bare Cu(100), Cl atom (in Cl3Si; bonded to Si, and to Cu of the surface; one of 2 alike) of reacted SiCl4 (split into Cl3Si (on Cu) and Cl (on Cu)), coverage 0.99 per nm² by PBEsol ΔSCF on r²SCAN+rVV10 geometries (remark: not checked against measurements; other products may be lower) → core-level Cl 2p3/2 binding-energy shift (relative to Cl bonded to Si in gaseous SiCl4, after adding the adsorbate-free surface's work function) -2.83 eV
pristine monoclinic HfO2(-111), Cl atom (bonded to Cl) of intact adsorbed Cl2, surface concentration Γ = 0.76 nm⁻² by HSE06 ΔSCF on r²SCAN+rVV10 geometries (remark: not checked against measurements; at best metastable, as a reacted form is lower; less sure, as electrons probably drifted into a level that the hole pulls down) → core-level Cl 2p3/2 binding-energy shift (relative to Cl bonded to Cl in gaseous Cl2) -2.37 eV
bare hexagonal La2O3(0001) surface, Cl atom (bonded to Mo) of intact adsorbed MoO2Cl2, surface concentration Γ = 0.83 nm⁻² by r²SCAN ΔSCF on r²SCAN+rVV10 geometries (remark: not checked against measurements; a little less sure, as it converged slowly) → core-level Cl 2p3/2 binding-energy shift (relative to Cl bonded to Mo in gaseous MoO2Cl2) -3.61 eV, final-state (screening) part of the Cl 2p3/2 shift (relative to Cl bonded to Mo in gaseous MoO2Cl2) -1.28 eV
pristine Ir(111), Cl atom (in Cl4Mo; bonded to Mo) of the adsorbed product of the step MoCl5 → MoCl4* + Cl*, surface concentration Γ = 0.98 nm⁻² by RPBE ΔSCF on r²SCAN+rVV10 geometries (remark: not checked against measurements; the product may have lower forms) → core-level Cl 2p3/2 binding-energy shift (relative to Cl bonded to H in gaseous HCl, after adding the adsorbate-free surface's work function) -4.16 eV